Computed values

With transition-state theory on RPBE//r²SCAN+rVV10, we obtain for the reaction O-AlEt2* + H2 → O-AlHEt* + C2H6 (co-reactant's ligand exchange; following O-H* + AlEt3 → O-AlEt2* + C2H6; the grafted Al is bonded to one O and one OH of the surface) on α-cristobalite SiO2(101) with 4.9 single silanols per nm² (1.63 nm² cell) (remark: r2SCAN+rVV10 missed its lab check on barriers) a log10 of the rate of crossing the barrier in s⁻¹ (from the gas at 1 Torr, per free site, 100 °C) of -15.0, a log10 of the rate of crossing the barrier in s⁻¹ (from the gas at 1 Torr, per free site, 200 °C) of -10.8, a log10 of the rate of crossing the barrier in s⁻¹ (from the gas at 1 Torr, per free site, 300 °C) of -8.0 and a log10 of the rate of crossing the barrier in s⁻¹ (from the gas at 1 Torr, per free site, 400 °C) of -6.0.